DFT results

Q: What does rVV10 give for copper at the tantalum position (CuTa) (3-fold site) in epsilon-TaN [P-62m, hexagonal] (1 in 18)?
A: The density of states within about 0.4 eV of the Fermi level is 0.203 states/eV per atom.

Q: What does DFT-LDA give for TiP-type MoC?
A: The density of states within about 0.4 eV of the Fermi level is 0.401 states/eV per atom.

Task: estimate the HSE06 hybrid DFT result for tungsten at the tantalum position (W_Ta) (next to 5 Si, 2 Ta and 8 V) in orthorhombic Ta₃NbV₆Si₆ [Amm2, orthorhombic] (1 in 6).
Answer: density of states within about 0.4 eV of the Fermi level 0.432 states/eV per atom

Task: estimate the r2SCAN meta-GGA result for monoclinic InGa₆PN₃Sb₃ [Cm, monoclinic].
Answer: density of states within about 0.4 eV of the Fermi level 0.228 states/eV per atom

Q: What does HSE06 hybrid DFT give for gold at the aluminum position (AuAl) in Ta₄AlC₃ MAX phase (16.7% Au)?
A: The density of states within about 0.4 eV of the Fermi level is 0.212 states/eV per atom.

Task: estimate the r2SCAN+SOC result for a neutral lanthanum-site vacancy (VLa) in tetragonal La₂Zn₅Al₃ [P-4m2, tetragonal] (40-atom cell).
Answer: density of states within about 0.4 eV of the Fermi level 0.424 states/eV per atom

Task: estimate the optB88-vdW result for a neutral Te vacancy (site 2 of 3) in HfZr2Se3Te3 [P3m1] (36-atom cell).
Answer: density of states within about 0.4 eV of the Fermi level 0.345 states/eV per atom

Q: What does DFT (PBEsol) give for a neutral bismuth-site vacancy (VBi) (site 1 of 2) in tetragonal Sr₈PtBi₅ [I-4, tetragonal] (28-atom cell)?
A: The density of states within about 0.4 eV of the Fermi level is 0.264 states/eV per atom.

Task: estimate the DFT (PBEsol) result for La substituting for Sr in SrPdZnGa [R3m] (1 in 8).
Answer: density of states within about 0.4 eV of the Fermi level 0.480 states/eV per atom

Task: estimate the HSEsol result for orthorhombic Mn₃Fe₆Si₂Ge [Immm, orthorhombic] (remark: doubtful: the cell isn't fully relaxed).
Answer: density of states within about 0.4 eV of the Fermi level 0.346 states/eV per atom, spin polarisation near the Fermi level -30.53 % and largest spin moment on one atom 3.794 μB

Task: estimate the HSE06 hybrid DFT result for lanthanum at the barium position (LaBa) in orthorhombic Ba₂CuO₃ [Immm, orthorhombic] (1 in 10) (remark: doubtful: the average over energy may be far from the value at the Fermi level itself, and can even change the other way).
Answer: density of states within about 0.4 eV of the Fermi level 0.029 states/eV per atom

Task: estimate the vdW-DF result for C substituting for B in NiB [Cmcm] (25% C).
Answer: density of states within about 0.4 eV of the Fermi level 0.435 states/eV per atom

Task: estimate the HISS result for indium at the tin position (InSn) (6-fold site) in hexagonal LaRh₆Sn₄ [P-6m2, hexagonal] (12.5% In).
Answer: density of states within about 0.4 eV of the Fermi level 0.316 states/eV per atom

Q: What does HSE06 hybrid DFT give for a neutral lanthanum-site vacancy (VLa) (site 3 of 4) in tetragonal La₉ScSn₂ [P4/mmm, tetragonal] (24-atom cell)?
A: The density of states within about 0.4 eV of the Fermi level is 1.041 states/eV per atom.

Task: estimate the r2SCAN meta-GGA result for aluminum at the indium position (AlIn) in monoclinic Ag₅InSn [C2/c, monoclinic] (1 in 4).
Answer: density of states within about 0.4 eV of the Fermi level 0.249 states/eV per atom

Task: estimate the r2SCAN meta-GGA result for Fe substituting for Co (site 4 of 8) in Co4NiCu [P3m1] (4.17% Fe).
Answer: density of states within about 0.4 eV of the Fermi level 0.743 states/eV per atom, spin polarisation near the Fermi level -63.45 %, net spin moment of the cell 47.42 μB and largest spin moment on one atom 2.837 μB

Q: What does DFT (PBEsol) give for a neutral Pd interstitial in NpPd3 [Pm-3m] (32-atom cell)?
A: The density of states within about 0.4 eV of the Fermi level is 1.823 states/eV per atom, the net spin moment of the cell is 0.000 μB and the largest spin moment on one atom is 3.241 μB.

Q: What does DFT-LDA give for a neutral potassium-site vacancy (VK) in tetragonal K₂AgCuF₆ [I4/mmm, tetragonal] (30-atom cell) (remark: doubtful: the cells may differ in a second way, such as a distortion that only some of them made, so their differences needn't come from the stated change)?
A: The density of states within about 0.4 eV of the Fermi level is 0.291 states/eV per atom.

Q: What does SOGGA give for tetragonal Fe₅Pt₂PdNi₂ [P4mm, tetragonal]?
A: The density of states within about 0.4 eV of the Fermi level is 0.831 states/eV per atom, the spin polarisation near the Fermi level is -44.54 % and the largest spin moment on one atom is 2.805 μB.

Q: What does DFT (PBEsol) give for a neutral titanium-site vacancy (VTi) (14-fold site) in tetragonal Ti₄CoPd [P4/mmm, tetragonal] (24-atom cell)?
A: The density of states within about 0.4 eV of the Fermi level is 1.013 states/eV per atom, the spin polarisation near the Fermi level is -0.81 %, the net spin moment of the cell is 2.888 μB and the largest spin moment on one atom is 0.675 μB.

Task: estimate the SCAN result for rhombohedral Sr₂Pt₃Sn [R-3m, rhombohedral].
Answer: density of states within about 0.4 eV of the Fermi level 0.439 states/eV per atom

Q: What does DFT-LDA give for orthorhombic UMoB₄ [Cmmm, orthorhombic]?
A: The density of states within about 0.4 eV of the Fermi level is 0.801 states/eV per atom and the largest spin moment on one atom is 0.000 μB.

Q: What does HSE06 hybrid DFT give for monoclinic Ti₅NbCo₆ [C2/m, monoclinic]?
A: The density of states within about 0.4 eV of the Fermi level is 0.464 states/eV per atom.

Task: estimate the HSE06 hybrid DFT result for neutral antisite gallium on the antimony sublattice (GaSb) in trigonal Ba₆GaSb₂ [P31m, trigonal] (27-atom cell).
Answer: density of states within about 0.4 eV of the Fermi level 0.588 states/eV per atom

Q: What does r2SCAN+rVV10 give for chromium at the iron position (CrFe) in hexagonal MnFe [P-6m2, hexagonal] (1 in 18)?
A: The density of states within about 0.4 eV of the Fermi level is 1.132 states/eV per atom.

Task: estimate the DFT (PBEsol) result for a neutral C vacancy (next to 3 Al and 3 Nb) in Al4Nb3C6 [R-3m] (52-atom cell).
Answer: density of states within about 0.4 eV of the Fermi level 0.268 states/eV per atom

Q: What does r2SCAN meta-GGA give for a neutral rhodium-site vacancy (VRh) in orthorhombic Zr₅Rh₂Pt [Fmmm, orthorhombic] (32-atom cell)?
A: The density of states within about 0.4 eV of the Fermi level is 1.014 states/eV per atom.

Q: What does DFT (PBEsol) give for orthorhombic TaNi₃ [Fmmm, orthorhombic]?
A: The density of states within about 0.4 eV of the Fermi level is 0.442 states/eV per atom.

Q: What does SG4 give for tellurium at the copper position (TeCu) in rhombohedral LaCuO₃ (1 in 8)?
A: The density of states within about 0.4 eV of the Fermi level is 0.279 states/eV per atom.

Q: What does r2SCAN meta-GGA give for cadmium at the rhodium position (CdRh) in B2 RhIn (1 in 16)?
A: The density of states within about 0.4 eV of the Fermi level is 0.505 states/eV per atom.

Task: estimate the DFT-LDA result for a neutral antimony-site vacancy (VSb) in tetragonal Au₄GaSnSb₂ [I4/mmm, tetragonal] (32-atom cell).
Answer: density of states within about 0.4 eV of the Fermi level 0.438 states/eV per atom

Task: estimate the r2SCAN meta-GGA result for indium at the germanium position (InGe) in hexagonal Fe₃Sn₂Ge [P6/mmm, hexagonal] (1 in 6) (remark: not the ground state).
Answer: density of states within about 0.4 eV of the Fermi level 0.520 states/eV per atom, spin polarisation near the Fermi level -11.74 % and largest spin moment on one atom 2.574 μB